Formula & Symmetry & Case & Theory & Remark & Result \\
\hline
RhZrSb & F$\bar{4}$3m, no. 216 & C substitutional on Sb (CSb) & r2SCAN with HSE06 band edges & further charges may be stable & number of unpaired electrons (q = +3) 0.00; number of unpaired electrons (q = +1) 0.00; number of unpaired electrons (q = 0) 1; number of unpaired electrons (q = -1) 0.00 \\
C$_7$H$_6$Cl$_2$N$_4$ & P2$_1$/c, no. 14 & H monovacancy (VH), reduced coordinates (0.23, 0.15, 0.2), position 4e & r2SCAN+rVV10 with HSE06 band edges & further charges may be stable & number of unpaired electrons (q = 0) 1 \\
Ga3AlP4 & I-42m & Al vacancy & r2SCAN with HSE06 band edges & further charges may be stable & number of unpaired electrons (q = +3) 0.00; number of unpaired electrons (q = +1) 0.00; number of unpaired electrons (q = -2) 1; number of unpaired electrons (q = -3) 0.00 \\
Ag$_{10}$Si$_3$S$_{11}$ & P$\bar{1}$, no. 2 & Cr substitutional on Ag (CrAg), Wyckoff site 2i, x = 0.01, y = 0.27, z = 0.31 & r2SCAN with HSE06 band edges & - & number of unpaired electrons (q = +2) 3; number of unpaired electrons (q = +1) 4; number of unpaired electrons (q = 0) 5 \\
Sr2SnO4 & Cmce & F on O's site, site 8f at 0 0.16 0.05 & r2SCAN with HSE06 band edges & - & number of unpaired electrons (q = +1) 0.00; number of unpaired electrons (q = 0) 1; number of unpaired electrons (q = -1) 0.00 \\
AgZn3GaS5 & P1 & Ag on Zn's site, site 1a at 0.01 0.79 0.41 & r2SCAN with HSE06 band edges & further charges may be stable & number of unpaired electrons (q = 0) 1; number of unpaired electrons (q = -1) 0.00 \\
MgZnSe2 & Pna21 & Zn on Se's site, site 4a at 0.07 0.62 0.37 & r2SCAN+rVV10 with HSE06 band edges & further charges may be stable & number of unpaired electrons (q = +2) 0.00; number of unpaired electrons (q = +1) 1; number of unpaired electrons (q = 0) 0.00; number of unpaired electrons (q = -1) 1 \\
ordered Hf$_{0.75}$Zr$_{0.25}$O$_2$ & P1, no. 1 & Nb substitutional on Hf (NbHf), Wyckoff site 1a, x = 0, y = 0.5, z = 0.44 & r2SCAN with HSE06 band edges & - & number of unpaired electrons (q = +1) 0.00; number of unpaired electrons (q = 0) 1; number of unpaired electrons (q = -1) 2 \\
AlMg$_2$CuSe$_4$ & I$\bar{4}$2m, no. 121 & Cu monovacancy (VCu) & r2SCAN with HSE06 band edges & further charges may be stable & number of unpaired electrons (q = 0) 1; number of unpaired electrons (q = -1) 0.00 \\
columbite-type zinc metavanadate & - & vanadium monovacancy (v$_{V}$) & r2SCAN with HSE06 band edges & - & number of unpaired electrons (q = +1) 0.00; number of unpaired electrons (q = 0) 1; number of unpaired electrons (q = -1) 0.00; number of unpaired electrons (q = -2) 1; number of unpaired electrons (q = -3) 0.00; number of unpaired electrons (q = -4) 1 \\
pyrite-type magnesium ditelluride & - & I substitutional on Te (ITe) & r2SCAN+rVV10 with HSE06 band edges & - & number of unpaired electrons (q = +1) 0.00; number of unpaired electrons (q = 0) 1; number of unpaired electrons (q = -1) 0.00 \\
chalcopyrite In$_{0.5}$Al$_{0.5}$As & - & Fe substitutional on In (FeIn) & r2SCAN+rVV10 with HSE06 band edges & - & number of unpaired electrons (q = 0) 5; number of unpaired electrons (q = -1) 4 \\
alpha-germanium(IV) nitride & - & N self-interstitial (N$_{i}$) & r2SCAN with HSE06 band edges & further charges may be stable & number of unpaired electrons (q = +3) 0.00; number of unpaired electrons (q = +1) 2; number of unpaired electrons (q = -1) 0.00; number of unpaired electrons (q = -3) 0.00 \\
elemental silicon & - & interstitial P atom (P$_{i}$) & r2SCAN with HSE06 band edges & - & number of unpaired electrons (q = +1) 0.00; number of unpaired electrons (q = 0) 1; number of unpaired electrons (q = -1) 0.00 \\
monocalcium gallate & Pna2$_1$, no. 33 & Ga monovacancy (VGa), Wyckoff site 4a, x = 0.15, y = 0.24, z = 0.35 & r2SCAN with HSE06 band edges & further charges may be stable & number of unpaired electrons (q = +3) 0.00; number of unpaired electrons (q = +2) 1; number of unpaired electrons (q = +1) 0.00; number of unpaired electrons (q = -1) 0.00; number of unpaired electrons (q = -3) 0.00 \\
TiCu$_2$Te$_3$ & C2/m, no. 12 & Ti on the Cu site (TiCu), Wyckoff site 4i, x = 0.05, y = 0, z = 0.15 & r2SCAN with HSE06 band edges & - & number of unpaired electrons (q = +1) 2 \\
HgCu$_2$GeSe$_2$S$_2$ & C2, no. 5 & Sb substitutional on Ge (SbGe) & r2SCAN with HSE06 band edges & - & number of unpaired electrons (q = +1) 0.00; number of unpaired electrons (q = 0) 1 \\
Si$_2$CN$_4$ & Aea2, no. 41 & N self-interstitial (N$_{i}$) & r2SCAN with HSE06 band edges & - & number of unpaired electrons (q = +1) 0.00; number of unpaired electrons (q = 0) 1; number of unpaired electrons (q = -1) 0.00; number of unpaired electrons (q = -2) 1; number of unpaired electrons (q = -3) 0.00 \\
CdI2-type nickel(IV) oxide & - & F substitutional on O (FO) & r2SCAN+rVV10 with HSE06 band edges & - & number of unpaired electrons (q = +1) 0.00; number of unpaired electrons (q = 0) 1; number of unpaired electrons (q = -1) 2 \\
BaGeTeO6 & P-6c2 & O vacancy & r2SCAN with HSE06 band edges & further charges may be stable & number of unpaired electrons (q = +2) 0.00; number of unpaired electrons (q = +1) 1; number of unpaired electrons (q = 0) 0.00 \\
C & Fd-3m & P on C's site & r2SCAN with HSE06 band edges & further charges may be stable & number of unpaired electrons (q = +1) 0.00; number of unpaired electrons (q = 0) 1 \\
MgAl2S4 & Pnma & Al on Mg's site & r2SCAN with HSE06 band edges & further charges may be stable & number of unpaired electrons (q = +1) 0.00; number of unpaired electrons (q = 0) 1 \\
zircon-type yttrium orthoarsenate & - & As on the Y site (AsY) & r2SCAN with HSE06 band edges & further charges may be stable & number of unpaired electrons (q = +2) 0.00; number of unpaired electrons (q = +1) 1; number of unpaired electrons (q = 0) 0.00 \\
powellite (calcium molybdenum oxide) & - & Nb substitutional on Mo (NbMo) & r2SCAN with HSE06 band edges & further charges may be stable & number of unpaired electrons (q = +1) 0.00; number of unpaired electrons (q = 0) 1; number of unpaired electrons (q = -1) 0.00 \\
barium magnesium niobium oxide & P$\bar{3}$m1, no. 164 & Li substitutional on Mg (LiMg) & r2SCAN with HSE06 band edges & - & number of unpaired electrons (q = +2) 1; number of unpaired electrons (q = +1) 0.00; number of unpaired electrons (q = -1) 0.00 \\
Cd$_5$OS$_4$ & I$\bar{4}$m2, no. 119 & S on the O site (SO) & r2SCAN with HSE06 band edges & Its formation energy is below zero at every Fermi level, so either the crystal takes up this defect in bulk, or a competing phase that would limit it isn't listed & number of unpaired electrons (q = +1) 1; number of unpaired electrons (q = 0) 0.00 \\
Cd$_2$OSe & I$\bar{4}$2d, no. 122 & O self-interstitial (O$_{i}$) & r2SCAN with HSE06 band edges & - & number of unpaired electrons (q = +2) 0.00; number of unpaired electrons (q = +1) 1; number of unpaired electrons (q = 0) 0.00 \\
Be$_3$ZnTe$_4$ & P$\bar{4}$3m, no. 215 & Zn on the Te site (ZnTe) & r2SCAN with HSE06 band edges & - & number of unpaired electrons (q = +2) 0.00; number of unpaired electrons (q = +1) 1; number of unpaired electrons (q = 0) 0.00; number of unpaired electrons (q = -1) 1; number of unpaired electrons (q = -2) 0.00 \\
Zr$_7$Ba$_2$O$_{16}$ & R$\bar{3}$, no. 148 & Zr self-interstitial (Zr$_{i}$) & r2SCAN with HSE06 band edges & further charges may be stable & number of unpaired electrons (q = +4) 0.00; number of unpaired electrons (q = +3) 1 \\
tetragonal LaOF & P4/nmm & Hf on La's site & r2SCAN with HSE06 band edges & - & number of unpaired electrons (q = +1) 0.00; number of unpaired electrons (q = 0) 1; number of unpaired electrons (q = -1) 0.00 \\
ceria (cerium(IV) oxide) & Fm$\bar{3}$m, no. 225 & interstitial Fe atom (Fe$_{i}$) & r2SCAN with HSE06 band edges & further charges may be stable & number of unpaired electrons (q = +3) 1; number of unpaired electrons (q = +2) 4; number of unpaired electrons (q = +1) 3 \\
ZrCuKSe$_3$ & Cmcm, no. 63 & Cu on the Zr site (CuZr) & r2SCAN with HSE06 band edges & further charges may be stable & number of unpaired electrons (q = -2) 1; number of unpaired electrons (q = -3) 0.00 \\